First-principles data

Crystal  Symmetry  Theory  Result
TlCu$_3$S$_2$  C2/m  r2SCAN  shear modulus 17.4 GPa; Young's modulus 46.9 GPa; Poisson ratio 0.34; density 7.07 g/cm³; hydrostatic bulk modulus 49.5 GPa; universal anisotropy index 1.1
Hf$_5$Ru$_6$Ga  Immm  r2SCAN  resistivity times mean free path along worst axis 26.3 ×10⁻¹⁶ Ω m²
TlH$_4$Cl  C2/m  r2SCAN+rVV10 shifted to the HSE06 gap  refractive index at long wavelengths 1.83; electronic permittivity 3.34; refractive index at 589 nm 1.89; birefringence at long wavelengths 0.238; birefringence at 589 nm 0.281; Abbe number 18
LaCoGa4  Cmcm  r2SCAN  field gradient Vzz (La) 6.90 ×10²¹ V/m²; field gradient's asymmetry (La) 0.81; quadrupole coupling size (La) 34.4 MHz; highest NQR line (La) 6.85 MHz; field gradient Vzz (Co) -1.29 ×10²¹ V/m²; field gradient's asymmetry (Co) 0.68